Relaxed structures from a DFT study of these cases:
- bis(ethylbenzene)molybdenum adsorbed on amorphous Si2N2O with 1.7 NH2, 3.4 OH and 3.4 NH per nm²
- the reaction O-H* + Mo(PhEt)2 → O-Mo(PhEt)(PhEt·H)* (Mo(PhEt)2 = bis(ethylbenzene)molybdenum) on amorphous Si2N2O with 1.7 NH2, 3.4 OH and 3.4 NH per nm²
- the reaction N-H* + Mo(PhEt)2 → N-Mo(PhEt)(PhEt·H)* (Mo(PhEt)2 = bis(ethylbenzene)molybdenum) on amorphous Si2N2O with 1.7 NH2, 3.4 OH and 3.4 NH per nm²
- the reaction Mo(PhEt)2 → Mo(PhEt)* + PhEt (Mo(PhEt)2 = bis(ethylbenzene)molybdenum) on amorphous Si2N2O with 1.7 NH2, 3.4 OH and 3.4 NH per nm²

They can include metastable forms and reference structures, such as a clean host or a free molecule. Learned potentials proposed many of the starting structures, and made any amorphous part.

A slab (C16H44MoN38O18Si35), relaxed in r2SCAN+rVV10 with the first 43 atoms held:
152
Lattice="10.922 0 0 0.0679 10.7905 0 0 0 35" pbc="T T F"
H 0.708 9.594 6
H 10.115 7.177 6.79
N 0.896 10.101 6.853
H 7.608 5.787 6.981
H 4.85 7.588 7.139
H 3.106 3.447 7.18
H 0.412 4.178 7.15
H 6.426 8.573 7.28
H 3.903 5.499 7.486
H 7.761 3.693 7.649
O 9.733 1.228 7.785
H 4.053 0.94 7.923
N 7.094 8.241 7.956
Si 10.594 10.637 7.956
N 2.712 3.195 8.079
Si 4.576 6.609 8.206
Si 7.427 6.565 8.23
Si 10.137 7.73 8.165
N 9.49 9.339 8.226
N 7.232 0.273 8.261
Si 1.631 9.395 8.302
H 3.095 9.39 8.338
N 7.762 3.068 8.436
Si 1.142 3.917 8.402
H 6.286 0.528 8.525
Si 8.35 1.5 8.583
N 0.922 7.84 8.628
Si 3.59 1.934 8.909
Si 7.85 9.495 8.861
N 6.018 6.035 9.082
N 8.939 6.819 9.06
N 0.775 10.541 9.269
N 3.588 7.161 9.469
O 0.424 2.97 9.571
N 1.164 5.246 9.554
Si 1.85 6.815 9.665
O 4.874 2.335 9.835
O 2.588 1.441 10.069
Si 8.107 3.356 10.133
N 8.503 1.684 10.304
N 9.365 4.446 10.44
Si 9.002 6.091 10.548
Si 0.161 4.258 10.594
Si 1.458 0.439 10.608
N 7.654 9.663 10.613
Si 6.163 5.468 10.73
N 6.687 3.829 10.954
Si 3.831 7.175 11.19
Si 7.768 0.54 11.262
Si 5.567 2.567 11.288
O 10.336 6.611 11.288
N 2.101 7.257 11.347
O 2.449 10.035 11.274
N 7.523 6.311 11.392
O 4.797 5.891 11.498
N 0.426 1.039 11.879
N 6.269 1.116 11.983
Si 1.807 8.78 12.073
N 0.136 9.108 12.082
O 4.383 8.368 12.151
O 4.584 3.365 12.28
N 0.423 4.021 12.315
Si 7.958 9.21 12.32
N 8.797 10.729 12.544
Si 10.425 7.638 12.554
Si 10.467 10.615 12.685
Si 0.826 2.418 12.855
Si 8.009 6.413 13.035
N 8.826 7.917 12.974
N 2.443 2.219 13.316
N 6.625 9.334 13.409
Si 5.911 0.178 13.457
Si 3.671 3.366 13.583
Si 10.743 5.067 13.709
N 8.984 5.15 13.748
N 0.367 6.733 13.7
N 2.304 8.676 13.727
Si 3.978 8.971 13.669
N 4.297 10.68 13.759
O 3.175 4.815 14.083
O 10.881 2.155 14.24
N 6.887 6.456 14.308
O 10.733 10.481 14.315
Si 3.235 1.13 14.417
O 6.575 0.974 14.742
Si 6.45 8.099 14.7
O 6.801 3.694 14.815
Si 1.369 7.662 14.781
N 4.368 2.42 14.861
Si 7.707 5.041 14.979
N 4.782 8.217 14.962
N 0.618 4.558 15.139
Si 0.327 0.906 15.226
Si 6.013 2.379 15.37
Si 2.25 5.002 15.447
H 4.261 7.479 15.432
N 2.005 0.726 15.539
H 10.791 9.1 15.497
H 0.315 3.704 15.578
N 2.356 6.666 15.772
O 0.482 8.465 15.893
O 7.405 8.474 15.981
H 2.227 0.139 16.338
H 7.331 9.38 16.295
H 3.362 3.367 16.418
O 10.484 1.036 16.649
H 9.523 1.051 16.627
N 8.146 5.169 16.602
O 2.836 4.137 16.691
H 2.317 6.91 16.756
H 8.724 5.94 16.903
N 6.293 2.339 17.056
H 2.687 8.95 17.138
H 4.877 10.118 17.139
H 8.313 4.34 17.152
H 6.208 3.219 17.549
H 5.839 1.616 17.598
H 4.536 5.83 17.762
H 6.665 7.142 17.824
C 3.074 9.351 18.068
C 4.32 10.032 18.069
H 10.807 9.997 18.289
H 0.984 7.743 18.416
C 4.885 6.262 18.695
C 6.097 6.992 18.731
H 2.339 5.382 18.904
H 3.851 3.414 19.174
H 9.811 8.818 19.153
C 10.748 9.38 19.186
H 5.735 0.247 19.318
C 1.02 8.429 19.267
C 2.337 9.152 19.269
C 4.834 10.55 19.287
Mo 4.449 8.338 19.571
C 2.871 5.226 19.846
C 4.109 6.075 19.872
H 2.3 3.129 19.958
C 3.203 3.74 19.991
C 6.548 7.552 19.95
H 7.466 8.127 19.977
H 10.718 10.046 20.052
H 0.951 7.819 20.173
C 2.865 9.686 20.476
C 4.097 10.385 20.488
H 2.202 5.541 20.653
H 3.72 3.543 20.933
C 4.581 6.633 21.088
C 5.79 7.37 21.134
H 2.322 9.536 21.404
H 4.494 10.767 21.421
H 3.995 6.504 21.992
H 6.13 7.798 22.069

A slab (C16H44MoN38O18Si35), relaxed in r2SCAN+rVV10 with the first 43 atoms held:
152
Lattice="10.922 0 0 0.0679 10.7905 0 0 0 35" pbc="T T F"
H 0.708 9.594 6
H 10.115 7.177 6.79
N 0.896 10.101 6.853
H 7.608 5.787 6.981
H 4.85 7.588 7.139
H 3.106 3.447 7.18
H 0.412 4.178 7.15
H 6.426 8.573 7.28
H 3.903 5.499 7.486
H 7.761 3.693 7.649
O 9.733 1.228 7.785
H 4.053 0.94 7.923
N 7.094 8.241 7.956
Si 10.594 10.637 7.956
N 2.712 3.195 8.079
Si 4.576 6.609 8.206
Si 7.427 6.565 8.23
Si 10.137 7.73 8.165
N 9.49 9.339 8.226
N 7.232 0.273 8.261
Si 1.631 9.395 8.302
H 3.095 9.39 8.338
N 7.762 3.068 8.436
Si 1.142 3.917 8.402
H 6.286 0.528 8.525
Si 8.35 1.5 8.583
N 0.922 7.84 8.628
Si 3.59 1.934 8.909
Si 7.85 9.495 8.861
N 6.018 6.035 9.082
N 8.939 6.819 9.06
N 0.775 10.541 9.269
N 3.588 7.161 9.469
O 0.424 2.97 9.571
N 1.164 5.246 9.554
Si 1.85 6.815 9.665
O 4.874 2.335 9.835
O 2.588 1.441 10.069
Si 8.107 3.356 10.133
N 8.503 1.684 10.304
N 9.365 4.446 10.44
Si 9.002 6.091 10.548
Si 0.161 4.258 10.594
Si 1.459 0.438 10.61
N 7.652 9.661 10.606
Si 6.162 5.465 10.728
N 6.686 3.827 10.954
Si 3.831 7.168 11.189
Si 7.766 0.539 11.257
Si 5.565 2.567 11.29
O 10.336 6.611 11.288
N 2.1 7.253 11.348
O 2.451 10.03 11.269
N 7.523 6.307 11.388
O 4.794 5.883 11.496
N 0.438 1.038 11.894
N 6.265 1.111 11.972
Si 1.808 8.778 12.07
N 0.137 9.108 12.084
O 4.385 8.359 12.151
O 4.591 3.355 12.301
N 0.421 4.02 12.322
Si 7.958 9.207 12.306
N 8.797 10.724 12.534
Si 10.422 7.639 12.554
Si 10.465 10.614 12.687
Si 0.834 2.421 12.873
Si 8.009 6.407 13.03
N 8.821 7.914 12.968
Si 5.909 0.174 13.442
N 2.449 2.234 13.352
N 6.616 9.33 13.382
Si 3.693 3.365 13.618
Si 10.742 5.07 13.719
N 0.359 6.739 13.704
N 2.31 8.671 13.723
Si 3.984 8.969 13.666
N 8.981 5.153 13.764
N 4.297 10.679 13.752
O 3.207 4.818 14.124
O 10.889 2.149 14.26
N 6.859 6.446 14.275
O 10.702 10.473 14.322
Si 3.242 1.124 14.431
O 6.593 0.958 14.72
Si 6.456 8.094 14.666
O 6.794 3.685 14.778
Si 1.371 7.666 14.776
N 4.384 2.404 14.892
Si 7.672 5.044 14.971
N 4.793 8.221 14.964
N 0.626 4.56 15.146
Si 0.319 0.886 15.233
Si 6.046 2.358 15.372
H 4.27 7.484 15.434
N 2 0.667 15.523
Si 2.256 5.007 15.469
H 10.785 9.092 15.513
H 0.332 3.693 15.567
N 2.345 6.678 15.786
O 0.503 8.478 15.901
O 7.472 8.482 15.898
H 7.559 9.43 16.042
H 2.248 10.728 16.206
H 3.386 3.403 16.477
N 8.03 5.223 16.615
O 10.505 1 16.671
H 9.546 1.077 16.682
O 2.824 4.152 16.731
H 4.191 10.212 16.745
H 2.123 6.896 16.752
H 8.529 6.055 16.901
N 6.432 2.319 17.03
H 8.324 4.417 17.147
H 6.3 3.177 17.549
H 6.102 1.538 17.585
H 6.105 8.938 17.62
C 4.548 10.444 17.742
H 3.001 1.193 18.196
H 3.351 6.835 18.233
C 5.665 9.716 18.231
H 1.401 8.454 18.305
H 8.696 9.738 18.333
C 3.86 0.636 18.558
C 3.128 7.404 19.129
H 5.619 6.329 19.228
C 2.039 8.31 19.173
C 8.692 9.804 19.424
H 3.887 4.544 19.45
C 6.181 9.953 19.531
H 8.734 0.065 19.699
H 7.323 8.164 19.689
Mo 3.958 9.442 19.681
H 9.567 9.261 19.786
C 4.36 0.873 19.862
C 7.403 9.211 19.996
H 5.387 4.052 20.245
C 5.086 6.206 20.177
C 5.476 0.14 20.344
C 4.564 4.77 20.277
C 3.978 7.219 20.252
C 1.806 9.066 20.347
H 0.994 9.783 20.376
H 3.881 1.608 20.5
H 5.809 6.402 20.974
H 7.437 9.222 21.09
H 4.018 4.616 21.21
H 5.847 0.316 21.348
C 3.725 7.977 21.422
C 2.654 8.906 21.471
H 4.381 7.864 22.279
H 2.485 9.492 22.367

A slab (C16H44MoN38O18Si35), relaxed in r2SCAN+rVV10 with the first 43 atoms held:
152
Lattice="10.922 0 0 0.0679 10.7905 0 0 0 35" pbc="T T F"
H 0.708 9.594 6
H 10.115 7.177 6.79
N 0.896 10.101 6.853
H 7.608 5.787 6.981
H 4.85 7.588 7.139
H 3.106 3.447 7.18
H 0.412 4.178 7.15
H 6.426 8.573 7.28
H 3.903 5.499 7.486
H 7.761 3.693 7.649
O 9.733 1.228 7.785
H 4.053 0.94 7.923
N 7.094 8.241 7.956
Si 10.594 10.637 7.956
N 2.712 3.195 8.079
Si 4.576 6.609 8.206
Si 7.427 6.565 8.23
Si 10.137 7.73 8.165
N 9.49 9.339 8.226
N 7.232 0.273 8.261
Si 1.631 9.395 8.302
H 3.095 9.39 8.338
N 7.762 3.068 8.436
Si 1.142 3.917 8.402
H 6.286 0.528 8.525
Si 8.35 1.5 8.583
N 0.922 7.84 8.628
Si 3.59 1.934 8.909
Si 7.85 9.495 8.861
N 6.018 6.035 9.082
N 8.939 6.819 9.06
N 0.775 10.541 9.269
N 3.588 7.161 9.469
O 0.424 2.97 9.571
N 1.164 5.246 9.554
Si 1.85 6.815 9.665
O 4.874 2.335 9.835
O 2.588 1.441 10.069
Si 8.107 3.356 10.133
N 8.503 1.684 10.304
N 9.365 4.446 10.44
Si 9.002 6.091 10.548
Si 0.161 4.258 10.594
Si 1.461 0.436 10.611
N 7.659 9.656 10.603
Si 6.162 5.465 10.728
N 6.687 3.828 10.952
Si 3.829 7.168 11.189
Si 7.77 0.535 11.25
Si 5.567 2.568 11.287
O 10.333 6.605 11.298
N 2.099 7.249 11.348
O 2.448 10.024 11.27
N 7.522 6.304 11.395
O 4.792 5.881 11.495
N 0.445 1.038 11.897
N 6.264 1.105 11.945
O 4.384 8.359 12.147
Si 1.806 8.772 12.073
N 0.135 9.103 12.084
O 4.612 3.354 12.318
N 0.414 4.015 12.324
Si 7.965 9.204 12.301
N 8.802 10.721 12.529
Si 10.421 7.636 12.563
Si 10.47 10.612 12.688
Si 0.842 2.419 12.881
Si 7.997 6.402 13.041
N 8.817 7.908 12.975
Si 5.91 0.183 13.416
N 2.461 2.234 13.354
N 6.616 9.339 13.363
Si 3.704 3.363 13.631
Si 10.733 5.066 13.717
N 0.359 6.734 13.712
N 2.311 8.662 13.725
Si 3.982 8.974 13.661
N 4.304 10.682 13.741
N 8.965 5.148 13.785
O 3.203 4.807 14.14
O 10.906 2.138 14.271
N 6.855 6.464 14.302
O 10.714 10.466 14.318
Si 3.254 1.123 14.431
O 6.614 0.99 14.662
Si 6.459 8.13 14.661
Si 1.38 7.654 14.79
N 4.401 2.403 14.902
O 6.828 3.72 14.996
Si 7.692 5.095 15.033
N 4.794 8.234 14.961
N 0.603 4.558 15.139
Si 0.339 0.87 15.238
Si 6.056 2.332 15.422
H 4.284 7.473 15.406
N 2.022 0.65 15.521
Si 2.234 4.986 15.478
H 10.81 9.099 15.513
H 0.303 3.707 15.588
N 2.356 6.655 15.791
O 0.519 8.479 15.905
O 7.475 8.567 15.878
H 7.639 9.514 15.93
H 2.285 10.712 16.199
H 3.34 3.357 16.479
N 8.244 5.473 16.635
H 8.541 6.452 16.621
O 10.522 0.96 16.675
H 9.572 1.108 16.695
O 2.726 4.068 16.72
H 5.032 5.331 16.817
H 2.268 6.911 16.77
H 9.092 4.945 16.898
N 6.388 2.114 17.063
H 5.863 7.657 17.238
H 6.027 1.327 17.58
H 6.555 2.917 17.667
C 5.263 5.646 17.831
H 10.028 7.82 17.944
H 0.47 5.367 18.037
H 10.545 3.001 18.087
C 5.756 6.959 18.055
C 10 3.824 18.539
C 10.459 5.098 18.52
H 4.737 3.725 18.721
H 7.191 9.147 18.728
Mo 7.309 5.478 18.819
H 4.754 9.708 18.84
C 5.195 4.693 18.877
C 10.055 7.561 19.008
H 1.291 7.258 19.073
H 8.329 2.594 19.216
C 8.749 3.596 19.24
C 9.662 6.116 19.193
C 6.193 7.376 19.335
H 0.79 8.928 19.354
C 0.53 7.884 19.545
H 9.318 8.199 19.503
C 6.586 8.803 19.573
C 5.369 9.717 19.743
H 5.674 10.747 19.945
C 5.581 5.118 20.181
C 8.467 4.392 20.398
C 8.95 5.718 20.364
C 6.045 6.441 20.403
H 7.219 8.861 20.464
H 0.587 7.705 20.621
H 4.741 9.384 20.571
H 5.537 4.417 21.007
H 8.787 6.397 21.194
H 7.95 4.004 21.267
H 6.41 6.714 21.389

A slab (C16H44MoN38O18Si35), relaxed in r2SCAN+rVV10 with the first 43 atoms held:
152
Lattice="10.922 0 0 0.0679 10.7905 0 0 0 35" pbc="T T F"
H 0.708 9.594 6
H 10.115 7.177 6.79
N 0.896 10.101 6.853
H 7.608 5.787 6.981
H 4.85 7.588 7.139
H 3.106 3.447 7.18
H 0.412 4.178 7.15
H 6.426 8.573 7.28
H 3.903 5.499 7.486
H 7.761 3.693 7.649
O 9.733 1.228 7.785
H 4.053 0.94 7.923
N 7.094 8.241 7.956
Si 10.594 10.637 7.956
N 2.712 3.195 8.079
Si 4.576 6.609 8.206
Si 7.427 6.565 8.23
Si 10.137 7.73 8.165
N 9.49 9.339 8.226
N 7.232 0.273 8.261
Si 1.631 9.395 8.302
H 3.095 9.39 8.338
N 7.762 3.068 8.436
Si 1.142 3.917 8.402
H 6.286 0.528 8.525
Si 8.35 1.5 8.583
N 0.922 7.84 8.628
Si 3.59 1.934 8.909
Si 7.85 9.495 8.861
N 6.018 6.035 9.082
N 8.939 6.819 9.06
N 0.775 10.541 9.269
N 3.588 7.161 9.469
O 0.424 2.97 9.571
N 1.164 5.246 9.554
Si 1.85 6.815 9.665
O 4.874 2.335 9.835
O 2.588 1.441 10.069
Si 8.107 3.356 10.133
N 8.503 1.684 10.304
N 9.365 4.446 10.44
Si 9.002 6.091 10.548
Si 0.161 4.258 10.594
Si 1.454 0.442 10.611
N 7.656 9.661 10.611
Si 6.162 5.467 10.728
N 6.688 3.83 10.953
Si 3.83 7.174 11.187
Si 7.768 0.539 11.26
Si 5.568 2.57 11.288
O 10.333 6.613 11.294
N 2.099 7.257 11.347
O 2.443 10.034 11.274
N 7.524 6.31 11.382
O 4.796 5.892 11.496
N 0.426 1.038 11.894
N 6.272 1.118 11.978
O 4.384 8.369 12.142
Si 1.8 8.779 12.071
N 0.131 9.11 12.096
O 4.587 3.379 12.275
N 0.41 4.023 12.325
Si 7.957 9.207 12.318
N 8.793 10.726 12.543
Si 10.42 7.637 12.563
Si 10.46 10.616 12.7
Si 0.825 2.422 12.867
Si 8.002 6.408 13.024
N 8.819 7.913 12.979
N 2.45 2.238 13.304
N 6.622 9.328 13.402
Si 5.926 0.176 13.453
Si 3.674 3.385 13.58
Si 10.735 5.071 13.726
N 0.362 6.738 13.711
N 2.307 8.676 13.721
Si 3.979 8.981 13.653
N 4.31 10.684 13.735
N 8.973 5.159 13.773
O 3.178 4.83 14.098
N 6.836 6.446 14.249
O 10.91 2.152 14.271
O 10.704 10.485 14.338
Si 3.253 1.136 14.38
O 6.584 0.98 14.731
Si 6.431 8.089 14.683
N 4.372 2.427 14.844
O 6.798 3.692 14.819
Si 1.374 7.67 14.782
Si 7.656 5.067 14.975
N 4.765 8.222 14.957
Si 0.354 0.89 15.241
N 0.619 4.566 15.156
Si 6.011 2.372 15.363
H 4.232 7.463 15.381
N 2.041 0.672 15.487
Si 2.254 5.013 15.464
H 10.813 9.12 15.49
H 0.33 3.698 15.577
N 2.357 6.681 15.788
O 0.5 8.486 15.899
O 7.382 8.409 15.965
H 2.309 10.741 16.171
H 3.367 3.382 16.434
N 7.991 5.294 16.621
O 10.637 1.017 16.715
O 2.846 4.153 16.711
H 7.028 8.874 16.741
H 2.225 6.919 16.766
H 9.718 0.796 16.889
H 8.419 6.174 16.877
N 6.253 2.31 17.05
H 8.367 4.526 17.159
H 4.643 9.576 17.217
H 7.963 0.279 17.266
H 9.094 8.809 17.504
H 5.967 1.482 17.558
H 6.042 3.141 17.585
H 5.58 7.294 17.558
C 4.838 9.226 18.226
C 8.231 10.656 18.252
C 5.368 7.926 18.415
C 8.799 9.363 18.387
H 0.464 7.953 18.605
H 4.52 5.024 18.842
H 9.217 6.765 19.01
H 6.882 5.817 19.093
H 4.104 0.258 19.212
H 7.411 1.607 19.313
C 4.577 10.052 19.346
C 7.818 0.609 19.409
Mo 6.765 9.416 19.474
H 0.695 6.538 19.646
C 0.231 7.525 19.582
C 5.642 7.425 19.713
C 8.981 8.777 19.662
C 5.027 4.988 19.81
C 9.636 7.43 19.771
C 6.153 6.023 19.882
H 5.418 3.976 19.954
H 0.68 8.164 20.345
H 4.276 5.168 20.582
C 8.008 0.036 20.689
H 9.398 6.985 20.741
C 4.83 9.558 20.652
H 6.678 5.944 20.839
C 5.354 8.254 20.829
C 8.605 9.519 20.812
H 4.639 10.186 21.514
H 7.73 0.593 21.576
H 5.57 7.892 21.829
H 8.729 9.077 21.795

A slab (C16H44MoN38O18Si35), relaxed in r2SCAN+rVV10 with the first 43 atoms held:
152
Lattice="10.922 0 0 0.0679 10.7905 0 0 0 35" pbc="T T F"
H 0.708 9.594 6
H 10.115 7.177 6.79
N 0.896 10.101 6.853
H 7.608 5.787 6.981
H 4.85 7.588 7.139
H 3.106 3.447 7.18
H 0.412 4.178 7.15
H 6.426 8.573 7.28
H 3.903 5.499 7.486
H 7.761 3.693 7.649
O 9.733 1.228 7.785
H 4.053 0.94 7.923
N 7.094 8.241 7.956
Si 10.594 10.637 7.956
N 2.712 3.195 8.079
Si 4.576 6.609 8.206
Si 7.427 6.565 8.23
Si 10.137 7.73 8.165
N 9.49 9.339 8.226
N 7.232 0.273 8.261
Si 1.631 9.395 8.302
H 3.095 9.39 8.338
N 7.762 3.068 8.436
Si 1.142 3.917 8.402
H 6.286 0.528 8.525
Si 8.35 1.5 8.583
N 0.922 7.84 8.628
Si 3.59 1.934 8.909
Si 7.85 9.495 8.861
N 6.018 6.035 9.082
N 8.939 6.819 9.06
N 0.775 10.541 9.269
N 3.588 7.161 9.469
O 0.424 2.97 9.571
N 1.164 5.246 9.554
Si 1.85 6.815 9.665
O 4.874 2.335 9.835
O 2.588 1.441 10.069
Si 8.107 3.356 10.133
N 8.503 1.684 10.304
N 9.365 4.446 10.44
Si 9.002 6.091 10.548
Si 0.161 4.258 10.594
Si 1.46 0.437 10.61
N 7.66 9.654 10.606
Si 6.162 5.465 10.729
N 6.687 3.829 10.952
Si 7.771 0.533 11.25
Si 3.83 7.17 11.189
Si 5.569 2.566 11.286
O 10.333 6.604 11.299
N 2.1 7.249 11.348
O 2.448 10.025 11.268
N 7.522 6.303 11.397
O 4.793 5.884 11.497
N 0.446 1.04 11.897
N 6.265 1.103 11.942
O 4.384 8.366 12.143
Si 1.802 8.773 12.069
N 0.131 9.104 12.074
O 4.617 3.352 12.32
N 0.414 4.016 12.323
Si 7.964 9.205 12.308
N 8.803 10.724 12.531
Si 10.419 7.638 12.56
Si 10.471 10.613 12.684
Si 0.843 2.421 12.882
Si 7.996 6.402 13.044
N 8.817 7.908 12.978
Si 5.912 0.186 13.417
N 2.463 2.24 13.358
N 6.619 9.341 13.377
Si 3.707 3.367 13.631
Si 10.735 5.07 13.712
N 0.359 6.739 13.709
N 2.306 8.671 13.722
Si 3.977 8.983 13.654
N 4.304 10.691 13.739
N 8.968 5.148 13.787
O 3.207 4.815 14.129
O 10.906 2.136 14.271
N 6.86 6.465 14.312
O 10.726 10.46 14.311
Si 3.256 1.129 14.434
O 6.615 1.005 14.655
Si 6.446 8.127 14.674
Si 1.377 7.66 14.788
N 4.401 2.412 14.91
O 6.832 3.736 15.03
Si 7.708 5.105 15.048
N 4.78 8.238 14.953
N 0.612 4.561 15.129
Si 0.339 0.866 15.234
Si 6.06 2.339 15.427
H 4.25 7.492 15.401
N 2.024 0.657 15.525
Si 2.24 4.995 15.467
H 10.793 9.082 15.541
H 0.306 3.721 15.593
N 2.362 6.663 15.785
O 0.516 8.47 15.916
O 7.437 8.536 15.917
H 7.58 9.482 16.022
H 2.289 10.72 16.205
H 3.303 3.332 16.444
N 8.307 5.489 16.638
H 8.58 6.475 16.62
O 10.514 0.945 16.666
H 9.566 1.109 16.678
O 2.737 4.077 16.707
H 5.542 6.521 16.77
H 2.258 6.912 16.764
H 9.18 4.981 16.857
N 6.404 2.098 17.063
H 6.056 1.305 17.577
H 6.603 2.893 17.667
H 4.871 4.322 17.671
C 5.624 6.352 17.838
H 10.713 3.016 17.961
H 0.621 5.404 18.033
H 6.515 8.302 18.232
C 5.339 5.051 18.315
C 10.157 3.82 18.43
C 10.605 5.095 18.48
C 6.258 7.335 18.636
Mo 7.484 5.467 18.847
H 8.474 2.562 19.042
C 8.898 3.558 19.124
C 9.781 6.044 19.217
H 10.063 7.094 19.188
H 5.236 2.638 19.554
H 2.976 3.719 19.676
C 5.547 4.74 19.697
C 6.449 7.028 20.021
C 5.049 3.446 20.268
C 8.652 4.266 20.348
C 9.133 5.59 20.415
C 5.986 5.795 20.542
C 3.551 3.509 20.58
H 6.884 7.768 20.68
H 3.196 2.567 21.001
H 5.612 3.207 21.175
H 8.138 3.819 21.193
H 3.34 4.303 21.299
H 9.082 7.461 21.426
H 6.188 5.557 21.582
C 9.14 6.398 21.677
H 0.378 6.379 21.878
H 8.268 6.161 22.293
C 10.42 6.136 22.475
H 10.492 5.084 22.758
H 10.445 6.737 23.385

A slab (C16H44MoN38O18Si35), relaxed in r2SCAN+rVV10 with the first 43 atoms held:
152
Lattice="10.922 0 0 0.0679 10.7905 0 0 0 35" pbc="T T F"
H 0.708 9.594 6
H 10.115 7.177 6.79
N 0.896 10.101 6.853
H 7.608 5.787 6.981
H 4.85 7.588 7.139
H 3.106 3.447 7.18
H 0.412 4.178 7.15
H 6.426 8.573 7.28
H 3.903 5.499 7.486
H 7.761 3.693 7.649
O 9.733 1.228 7.785
H 4.053 0.94 7.923
N 7.094 8.241 7.956
Si 10.594 10.637 7.956
N 2.712 3.195 8.079
Si 4.576 6.609 8.206
Si 7.427 6.565 8.23
Si 10.137 7.73 8.165
N 9.49 9.339 8.226
N 7.232 0.273 8.261
Si 1.631 9.395 8.302
H 3.095 9.39 8.338
N 7.762 3.068 8.436
Si 1.142 3.917 8.402
H 6.286 0.528 8.525
Si 8.35 1.5 8.583
N 0.922 7.84 8.628
Si 3.59 1.934 8.909
Si 7.85 9.495 8.861
N 6.018 6.035 9.082
N 8.939 6.819 9.06
N 0.775 10.541 9.269
N 3.588 7.161 9.469
O 0.424 2.97 9.571
N 1.164 5.246 9.554
Si 1.85 6.815 9.665
O 4.874 2.335 9.835
O 2.588 1.441 10.069
Si 8.107 3.356 10.133
N 8.503 1.684 10.304
N 9.365 4.446 10.44
Si 9.002 6.091 10.548
Si 0.161 4.258 10.594
Si 1.457 0.441 10.606
N 7.651 9.663 10.617
Si 6.164 5.469 10.731
N 6.687 3.829 10.955
Si 3.835 7.18 11.186
Si 7.765 0.541 11.262
Si 5.567 2.565 11.29
O 10.339 6.606 11.289
N 2.104 7.259 11.347
O 2.452 10.041 11.273
N 7.522 6.316 11.391
O 4.799 5.898 11.503
N 0.421 1.042 11.873
N 6.268 1.114 11.988
O 4.39 8.386 12.131
Si 1.806 8.784 12.064
N 0.136 9.11 12.06
O 4.581 3.365 12.279
N 0.429 4.019 12.315
Si 7.958 9.216 12.33
Si 10.429 7.643 12.546
N 8.798 10.734 12.543
Si 10.466 10.612 12.673
Si 0.824 2.413 12.856
Si 8.009 6.427 13.033
N 8.833 7.924 12.971
N 2.442 2.21 13.312
N 6.645 9.337 13.446
Si 5.929 0.185 13.482
Si 3.663 3.364 13.579
Si 10.746 5.074 13.693
N 8.992 5.154 13.717
N 0.367 6.745 13.701
N 2.306 8.683 13.717
Si 3.983 8.972 13.653
N 4.313 10.678 13.782
O 3.158 4.81 14.08
O 10.884 2.145 14.246
N 6.919 6.47 14.329
O 10.747 10.461 14.297
Si 3.237 1.128 14.42
O 6.587 1.022 14.738
Si 6.44 8.103 14.739
O 6.739 3.75 14.792
Si 1.379 7.669 14.776
N 4.354 2.428 14.866
N 4.759 8.165 14.924
Si 7.741 5.027 14.958
N 0.596 4.567 15.138
Si 0.324 0.883 15.219
Si 6.002 2.412 15.364
Si 2.232 4.995 15.442
H 4.224 7.418 15.362
N 2.004 0.721 15.539
H 0.296 3.698 15.549
H 10.799 9.085 15.554
N 2.358 6.659 15.766
O 0.525 8.469 15.921
O 7.255 8.567 16.08
H 2.227 0.113 16.32
H 3.345 3.356 16.4
N 8.309 5.028 16.544
H 9.511 0.869 16.606
O 10.468 0.969 16.639
O 2.799 4.11 16.683
H 2.303 6.916 16.746
H 5.106 9.957 16.716
H 9.131 5.558 16.791
H 6.74 8.52 16.902
N 6.288 2.411 17.05
H 8.189 4.21 17.121
H 5.813 6.166 17.107
H 2.817 9.114 17.216
H 6.056 3.263 17.546
H 5.951 1.622 17.585
C 4.76 9.93 17.743
C 3.454 9.458 18.025
H 3.654 5.567 18.201
C 5.678 6.337 18.168
H 7.687 7.104 18.459
H 6.636 10.631 18.597
H 0.569 10.657 18.695
C 4.451 6.006 18.789
C 5.615 10.326 18.804
C 6.744 6.867 18.938
H 1.247 8.25 18.883
Mo 4.912 8.211 19.258
C 2.966 9.409 19.36
C 1.559 8.97 19.646
C 0.584 10.149 19.659
H 10.49 9.808 19.872
C 5.142 10.287 20.14
H 2.148 5.978 20.155
C 4.264 6.207 20.179
H 3.149 3.681 20.285
C 6.571 7.069 20.326
H 0.798 0.088 20.422
C 3.822 9.844 20.405
H 1.533 8.451 20.609
C 2.983 5.775 20.832
C 5.335 6.745 20.939
H 7.378 7.484 20.92
H 5.791 10.582 20.957
C 3.008 4.286 21.183
H 3.469 9.799 21.43
H 2.072 3.978 21.654
H 2.815 6.371 21.734
H 3.826 4.061 21.87
H 5.199 6.917 22.002
